Calculated properties

r²SCAN+rVV10 predicts that Pnma CaZrO3(001) on P42/mnm SnO2(100) has a W_sep of 2.15 J/m², a shortest interatomic distance across the interface of 2.04 angstrom and an interface dipole potential step ΔV of -2.52 eV.
r²SCAN+rVV10 gives the 2D heterostructure SnO/MoTe2 an interlayer adhesion energy of 13.1 meV/Å², an interlayer distance of 3.94 angstrom and a potential step due to the interface dipole of -0.0430 eV.
r²SCAN+rVV10 with HSE06 band edges predicts that ScAlN2(010) [Pmc21] [wurtzite (10-10)] on Na2S5(110) [Pnma] has a valence band discontinuity ΔE_v (positive if higher in ScAlN2) of 0.289 eV and a conduction band discontinuity ΔE_c (positive if higher in ScAlN2) of 1.72 eV.
r²SCAN+rVV10 predicts that a V2B3(111) [Cmcm]/Cu(111) [Fm-3m] junction, coincidence cell 3 has a W_sep of 3.40 J/m², a shortest interatomic distance across the interface of 2.05 angstrom and a Φ(V2B3) − Φ(Cu) of -0.126 eV.